Simulation summary

Compound & Symmetry & Theory & Electronic DOS in a window of about ±0.2 eV centered on the Fermi energy [states/eV per atom] & Fermi velocity averaged over the Fermi surface [10⁵ m/s] \\
\hline
BaScIn2 & P4/mmm & AM05 & 0.763 & 3.818 \\